compound, case, theory, remark, thermochemical threshold at 0 K [eV]
gas-phase dissociative ionization e⁻ + Ir(MeCp)2 → Ir(MeCp) + MeCp⁺ + 2 e⁻, -, ωB97M-V//ωB97X-D3(BJ), not checked against measurements; a ground state's spin is unsure, 12.64
appearance of F⁺ from gaseous RuF2(OH) under electron impact (co-products: RuF(OH) + 2 e⁻), -, PBE0-D3(BJ)//ωB97X-D3(BJ), not checked against measurements, 20.93
gas-phase dissociative ionization e⁻ + La(vinyl)Cl2 → La(vinyl)Cl⁺ + Cl + 2 e⁻, -, CCSD(T)//ωB97X-D3(BJ), not checked against measurements, 10.70
gas-phase dissociative electron attachment e⁻ + Zn(OH)(acac) → Zn(acac) + OH⁻, acac: acetylacetonato, ωB97M-V//ωB97X-D3(BJ), not checked against measurements, 2.50
gas-phase dissociative electron attachment e⁻ + InMe2Ph → InMe2 + Ph⁻, -, r2SCAN-D4//ωB97X-D3(BJ), not checked against measurements, 2.01
gas-phase electron-impact dissociative ionization Mg(CF3)Cl + e⁻ → CF3⁺ + MgCl + 2e⁻, -, B2GP-PLYP-D3(BJ)//ωB97X-D3(BJ), not checked against measurements, 11.76
gas-phase dissociative ionization e⁻ + RhCp(CO)(PMe3) → Rh(CO)(PMe3) + Cp⁺ + 2 e⁻, -, ωB97M-V//ωB97X-D3(BJ), not checked against measurements, 11.92
"dissociative electron ionisation of isolated La(OH) (products: La, OH⁺, 2 e⁻)", -, CCSD(T)//ωB97X-D3(BJ), not checked against measurements; spin-contaminated; an atom's spin-orbit lowering may be too small, 18.36